Calculated properties

β-Si3N4(0001) with 6.0 NH2 and 6.0 NH per nm², N atom (in H5N2Si; bonded to H, N and Si; accepting an H bond from N) of the adsorbed product of the step N-SiH2Cl* + N2H4 → N-SiH2(NHNH2)* + HCl (earlier: SiH2Cl2 binds at N-H and loses Cl as HCl), coverage 0.67 per nm² by r²SCAN+rVV10 (remark: the product may have lower forms) => d(N–H) 1.01 Å, N-N bond distance 1.44 Å, d(N–Si) 1.73 Å, length of the hydrogen bond accepted from nitrogen, measured between H and the acceptor 2.26 Å, vertical distance above the highest heavy atom of the adsorbate-free surface 2.2 Å